formula, space group, system, functional, remark, result
fluorite-type PtSn2, -, at the r2SCAN equilibrium geometry, DFT-HSE06, -, mean Fermi velocity vF 11.4 ×10⁵ m/s
gaseous SeOCl, -, name: chlorooxoselenium, CCSD(T)//ωB97X-D3(BJ), not checked against measurements, vertical ionisation energy (VIE) 9.47 eV; adiabatic ionisation energy 9.41 eV; vertical electron affinity EA_v 1.82 eV
polar Pca2₁ phase of Hf0.5Zr0.5O2 with 12.5 cat.% Gd and 12.5 cat.% Nb, -, "no applied stress, random alloy modelled by one Hf12Zr12Gd4Nb4O64 SQS, single-domain, axis convention: 1 the longest axis, 3 parallel to P on the fluorite-referenced branch", DFT-PBEsol, not checked against measurements, second-order elastic constant C11 321 GPa; second-order elastic constant C22 357 GPa; second-order elastic constant C33 339 GPa; second-order elastic constant C23 119 GPa; second-order elastic constant C13 98 GPa; second-order elastic constant C12 128 GPa
"antipolar orthorhombic ZrO2 (Pbca) with 12.5 cat.% Gd, 6.25 cat.% Ce and charge-compensating oxygen vacancies (3.12% of O sites)", -, "unstressed, disorder represented by a single Zr26Gd4Ce2O62 quasirandom cell", r2SCAN+rVV10, not checked against measurements; the antipolar phase is strongly distorted, energy referenced to the monoclinic P2_1/c phase -12.8 meV per formula unit
single N atom inserted into amorphous MoN, -, "energetically preferred site at half saturation, equilibrated with an ideal N2 gas reservoir, averaged over cells", RPBE on rescaled r2SCAN geometries, "not checked against measurements; a most stable site has a host atom moved to another place, and a lower one may have been missed; a learned potential made the glass", decimal logarithm of the gas-phase pressure in bar at 25 °C 4.8; decimal logarithm of the gas-phase pressure in bar at 100 °C 5.6; decimal logarithm of the gas-phase pressure in bar at 400 °C 7.1
Re on Mo's site beside O on S's site in free-standing monolayer 2H-MoS2, -, -, r2SCAN+rVV10, -, equilibrium charge state at midgap 1 e
gaseous NiCl(OH), -, name: chloro(hydroxo)nickel, ωB97X-D3(BJ), -, "ω_harm (mode 1 of 6, numbered by increasing wavenumber) 114 cm-1; ω_harm (mode 2 of 6, numbered by increasing wavenumber) 161 cm-1; ω_harm (mode 3 of 6, numbered by increasing wavenumber) 396 cm-1; ω_harm (mode 4 of 6, numbered by increasing wavenumber) 490 cm-1; ω_harm (mode 5 of 6, numbered by increasing wavenumber) 764 cm-1; ω_harm (mode 6 of 6, numbered by increasing wavenumber) 3944 cm-1"
otherwise H-covered 4H-SiC(000-1) with bilayer steps, -, "reaction Si2H6(g) → SiH3* + SiH3* (dissociative adsorption; SiH3 goes to the C atom and SiH3 to the Si atom) at an atom of a step's edge and a top atom bonded to it (bare Si and bare C), 2.62 nm² cell", r2SCAN+rVV10, not checked against measurements, "reactant adsorption energy (negative if bound) -0.58 eV; reaction energy at the most stable site found, from separated reactants to product -3.00 eV"
monoclinic gallium sesquioxide, -, "point defect N(i), in the lowest-energy configuration along its migration path", DFT-HSE06, a rival form or path lies close; not checked against measurements, "relaxation volume (charge state +3, electron reservoir at the VBM) 11.2 Å3; trace of the relaxation volume tensor for q = +3, EF at the CBM 33.4 Å3"
amorphous In-Ga-Zn oxide (In:Ga:Zn = 2:1:1), -, "O atom (bonded to 1 In and 2 Ga at 1.83 to 2.12 Å), defect-free, quenched sample 4", HSE06 on r2SCAN geometries, such values missed their lab check; a learned potential made the glass, oxygen-17 quadrupolar coupling C_Q 4.10 MHz
gas-phase negative ion formation via e⁻ + CFClBrI → CFClI⁻ + Br, -, -, PBE0-D3(BJ)//ωB97X-D3(BJ), not checked against measurements, thermodynamic energy threshold E_thr at 0 K 0.25 eV
SiBr2(ads) → SiBr(ads) + Br(ads) on Si-terminated tetragonal WSi2(112), -, -, rev-vdW-DF2, this method missed its lab check, energy barrier for the surface reaction from the adsorbed initial state 0.15 eV; transition-state energy relative to the gas-phase reactant -2.13 eV
α-aluminum(III) oxide, #167, "nearest-neighbor V(Al)–Si(Al) pair, charge +1, spin 3/2, about C3 symmetry, nucleus: O with 3 Al at 1.87 to 1.94 Å, with the most spin, mean of 3 alike", r2SCAN on HSE06 geometries, the ground state is unsure; in a test radical the isotropic part was over 25% off the all-electron value, Fermi contact hyperfine coupling a_iso of ¹⁷O -30.4 MHz; ¹⁷O axial hyperfine parameter b with A∥ = a + 2b -37.8 MHz
ruthenium thermal ALD on the Ru(10-11) surface by alternating RuO4 and SiH4 pulses, -, "doses: 10 Pa for 2 s then 100 Pa for 10 s, with 5 s purges", a mean-field microkinetic model on optB88-vdW//rev-vdW-DF2 (worse than guessing on published processes), "this model missed its lab check; no growth of Ru, with solid SiO2 favoured; that may be false, as this functional puts deposition too far uphill", net Ru atom uptake per ALD cycle at 100 °C 0.00 atoms/nm²; net Ru atom uptake per ALD cycle at 200 °C 0.00 atoms/nm²; net Ru atom uptake per ALD cycle at 300 °C 0.00 atoms/nm²
the gas-phase dissociation NiCl2(thf) → NiCl(thf) + Cl, -, thf: tetrahydrofuran, ωB97M-V//ωB97X-D3(BJ), not checked against measurements, bond dissociation energy at 0 K 3.37 eV
gaseous RhI, -, name: rhodium monoiodide, ωB97M-V//ωB97X-D3(BJ), -, Rh-centred 4d character of the orbital holding the additional electron in the structurally relaxed anion 62 %; Rh-centred 5s character of the orbital holding the additional electron in the structurally relaxed anion 32 %; I-centred 5p character of the orbital holding the additional electron in the structurally relaxed anion 4 %; root-mean-square radius of the excess electron's orbital at the optimized anion geometry 1.6 angstrom